Simulation summary

Compound & Symmetry & System & Functional & Remark & ΔE$_{sub}$ [eV] \\
\hline
W$_2$Ir$_5$Pt & Amm2, #38 & substitutional rhodium on the iridium site (site 2 of 3), substituted fraction x = 1/20 & LDA & doubtful: it includes the strain energy of another functional's geometry & -0.04 \\
Sr$_6$RhGa$_2$ & P31m, #157 & substitutional indium on the gallium site, substituted fraction x = 1/6 & r2SCAN+SOC & - & -0.35 \\
Ba$_5$Cr$_5$O$_{14}$ & P$\bar{3}$m1, #164 & substitutional tantalum on the chromium site (site 3 of 3), substituted fraction x = 1/5 & r²SCAN & not the ground state; doubtful & -2.95 \\
ordered MgSn$_{0.5}$Ge$_{0.5}$N$_2$ & Pmn2$_1$, #31 & substitutional indium on the tin site, substituted fraction x = 1/4 & LDA & doubtful: it includes the strain energy of another functional's geometry & 1.77 \\
TaWS$_2$Se$_2$ & Pm, #6 & substitutional bromine on the selenium site (site 1 of 4), substituted fraction x = 1/8 & r2SCAN+D3(BJ) & - & 0.70 \\
ZnGa2O4 & I41/amd & Ag substituting for Ga, 1 in 8 & PBEsol & - & 5.73 \\
TaNb$_2$C$_3$ & C2/m, #12 & substitutional oxygen on the carbon site (site 1 of 2), substituted fraction x = 1/18 & HSE06 & doubtful & -2.51 \\
RuB$_2$ & Pmmn, #59 & substitutional tungsten on the ruthenium site, substituted fraction x = 1/8 & PET-OMat-S (machine-learned potential) & - & 0.08 \\
ZrAgZn$_2$ & P4/mmm, #123 & substitutional copper on the zinc site, substituted fraction x = 1/16 & r²SCAN & - & 0.43 \\
GaAlNP & Pmc2$_1$, #26 & substitutional sulfur on the nitrogen site, substituted fraction x = 1/8 & HSE06 & doubtful: it includes the strain energy of another functional's geometry & 0.49 \\
In$_2$CuMnS$_4$ & I$\bar{4}$2m, #121 & substitutional zinc on the indium site, substituted fraction x = 1/8 & PBEsol & - & -1.09 \\
Ba$_4$B$_2$N$_4$O & Cmce, #64 & substitutional germanium on the boron site, substituted fraction x = 1/8 & SevenNet-0 (machine-learned potential) & - & 3.40 \\
θ-CuGa2 & P4/mmm & Zn substituting for Cu, 1 in 8 & r²SCAN & doubtful & 0.50 \\
Mn$_2$Ge & P6$_3$/mmc, #194 & substitutional arsenic on the manganese site (11-fold site), substituted fraction x = 1/24 & PBEsol & - & 1.73 \\
MnFe$_3$ & P6$_3$/mmc, #194 & substitutional chromium on the iron site, substituted fraction x = 1/18 & PBEsol & - & 0.38 \\
Rb$_5$NaO$_2$Te & P4/mmm, #123 & substitutional chlorine on the tellurium site, substituted fraction x = 1/4 & MS0 & doubtful: it includes the strain energy of another functional's geometry & -0.62 \\